Simulation summary

1. B2 RuAl, +0.75% biaxial strain in the (110) plane: DFT (LDA) (remark: without LO-TO splitting) highest optical phonon frequency at Γ 329 cm⁻¹
2. CaAl2SnO6 [R3]: r2SCAN+D3(BJ) heat of formation -2.88 eV per atom
3. Ta2PdSi2 [Immm]: DFT (r2SCAN) volume 15.0 Å³/atom
4. TaRhPt2 [P4/mmm]: DFT (PBEsol) density of states within about 0.2 eV of the Fermi energy 0.270 states/eV per atom, Fermi-surface average of v_F 3.537 10⁵ m/s, arithmetic mean of the Voigt and Reuss shear moduli 143.2 GPa, Hill-averaged Young's modulus 369.8 GPa, C11 439.7 GPa, C12 226.7 GPa
5. VNIBr3 [P-1]: HSE06+D3(BJ) (remark: without LO-TO splitting) highest optical phonon frequency at Γ 1116 cm⁻¹
6. VO [P-62m]: PBEsol+DMFT largest screened d-shell local moment in the paramagnetic phase 1.431 μB, largest instantaneous d-electron local moment 2.224 μB, ratio of the quasiparticle effective mass to the band mass 2.500
7. BaCa8As2P4 [P1]: DFT (PBEsol) (remark: doubtful) electron effective mass 0.72 m_0
8. wurtzite GaN [P63mc]: DFT (r2SCAN) κ_l,avg (300 K) 237.1 W/(m·K), lattice contribution to the thermal conductivity normal to the c axis at 300 K 238.5 W/(m·K), phonon thermal conductivity along the c-axis at 300 K 234.2 W/(m·K), isotropic average of the lattice thermal conductivity tensor at 300 K in the absence of isotopic disorder 326.6 W/(m·K); vs observed: thermal conductivity = 220 W/(m K), thermal conductivity = 2 W/(cm K) (single crystal, 1e+18 carriers per cm³, in the basal plane, 298 K, n-type, laser flash), thermal conductivity = 2 W/(cm K) (single crystal, 1e+18 carriers per cm³, along c, 298 K, n-type, laser flash)
9. MgY2ZrN4 [I-42m]: DFT (r2SCAN) (remark: without LO-TO splitting) highest optical phonon frequency at Γ 676 cm⁻¹
10. Zr2TiAg [P4/mmm], on the lattice of Zr2TiCu: DFT (r2SCAN) (remark: doubtful) Fermi-surface average of v_F 3.080 10⁵ m/s
11. La2PdGe [Amm2]: r2SCAN+SOC volume 26.8 Å³/atom
12. LaNiZnAl [R3m]: OFR2 density of states within about 0.2 eV of the Fermi energy 0.815 states/eV per atom, Fermi-surface average of v_F 3.015 10⁵ m/s
13. Al2PtPd [P4/mmm], on the lattice of Mg2PtPd: WC+SOC calculated bandgap energy 0.00 eV
14. SrCa4O5 [C2/m], +0.8% biaxial strain in the (001) plane: DFT (r2SCAN) minimum optical phonon frequency ω_min at the Γ point (imaginary modes negative) 130.0 cm⁻¹, average ε_∞ 3.523, directionally averaged long-wavelength refractive index 1.877
15. Zn5Se4Te [I-4m2], +2% biaxial strain in the (100) plane, other dimensions held: Stillinger-Weber (force field) strain energy E_s 9.641 meV/atom, avg. in-plane stress (+ = tension) 3.132 GPa
16. NaMoTl2F6 [Fm-3m]: HISS largest atomic spin magnetic moment 2.013 μB
17. Pb7Si3 [R3m]: BEEF-vdW volume 35.9 Å³/atom
18. CsBrF2 [P63/mmc]: PET-MAD-S 1.6 (machine-learned potential) C11 23.21 GPa, C12 14.74 GPa, C13 12.58 GPa, C33 13.37 GPa, C44 -2.35 GPa
19. NiPtH6 [R-3]: hybrid DFT (HSE06) (remark: without LO-TO splitting) highest optical phonon frequency at Γ 2123 cm⁻¹
20. SrAcAlO4 [I4mm]: DFT (r2SCAN) volume 13.3 Å³/atom
21. Cd4Se2STe [Pm]: revTPSS calculated bandgap energy 0.49 eV
22. Co2NiAl [P4/mmm]: HSE03 volume 11.7 Å³/atom
23. BaSr3S4 [P4/mmm]: SevenNet-l3i5 (machine-learned potential) bulk modulus B_0 45 GPa
24. Cd3HgS3Te [P3m1]: PET-OMAD-S (machine-learned potential) arithmetic mean of the Voigt and Reuss shear moduli 14.49 GPa, Hill-averaged Young's modulus 39.83 GPa, C11 73.03 GPa, C12 47.31 GPa, C13 36.49 GPa, C33 91.44 GPa